Formula & Space group & Case & Theory & Remark & Result \\
\hline
NbNiSn & F-43m & - & hybrid DFT (HSE06) & - & calculated band gap 0.0 eV \\
Sc4TaS2 & Cmcm & - & OFR2 & - & density of states within about 0.4 eV of the Fermi level 0.839 states/eV per atom \\
Sr2Pt3AgAl4 & P-4m2 & Ca_Sr, substituted fraction x = 1/8 & hybrid DFT (HSE06) & - & density of states within about 0.4 eV of the Fermi level 0.429 states/eV per atom \\
(1 1 0)-oriented RuRh2Pt surface & P4mm & 7.6 Å thick & DFT (LDA) & doubtful: it includes the strain energy of another functional's geometry & surface energy 3.2 J/m2 \\